First-principles data

GGA-PBEsol run on tetragonal TiGeO4 (001) surface (space group I4_1/a), 7.7 Å film (remark: doubtful: the cells may differ in a second way, such as a distortion that only some of them made, so their differences needn't come from the stated change) finished: surface energy per unit area = 0.55 J/m^2
GGA-PBE run on monoclinic magnesium metagermanate (001) surface (space group C2/m), 17.2 Å film finished: surface energy per unit area = 1.21 J/m^2
PW91 run on orthorhombic In3PAs2 (010) surface (space group Imm2), 19.2 Å film (remark: doubtful: it includes the strain energy of another functional's geometry) finished: surface energy per unit area = 0.49 J/m^2
PBEsol+D3 run on zinc-blende AlAs (space group F-43m), (110) surface, 8.1 Å film (remark: doubtful: it includes the strain energy of another functional's geometry) finished: surface energy per unit area = 0.98 J/m^2
GGA-PBEsol run on rutile CrO2 (space group P42/mnm), (100) surface, 8.8 Å film finished: surface energy per unit area = 1.13 J/m^2
MACE-MPA-0 (machine-learned potential) run on trigonal Zn3STe2 (11-20) surface (space group P3m1), 6.2 Å film finished: surface energy per unit area = 0.20 J/m^2
GGA-PBE run on trigonal PdTeSe (11-20) surface (space group P3m1), 7.9 Å film finished: surface energy per unit area = 0.59 J/m^2
GGA-PBE run on tetragonal hafnium oxide (100) surface, 3.6 Å film finished: surface energy per unit area = 0.86 J/m^2
r²SCAN run on monoclinic CrPAs (100) surface (space group C2/m), 3.6 Å film (remark: doubtful: it includes the strain energy of another functional's geometry) finished: surface energy per unit area = 1.19 J/m^2
MACE-MPA-0 (machine-learned potential) run on SrLaGaO4 (space group I4mm), (100) surface, 3.8 Å film finished: surface energy per unit area = 0.86 J/m^2
GGA-PBE run on rhombohedral NiCoSi4 (11-20) surface (space group R-3m), 7.5 Å film (remark: doubtful: it includes the strain energy of another functional's geometry) finished: surface energy per unit area = 1.43 J/m^2
DFT-LDA run on VCoSi (space group F-43m), (110) surface, 3.8 Å film (remark: doubtful: it includes the strain energy of another functional's geometry) finished: surface energy per unit area = 2.91 J/m^2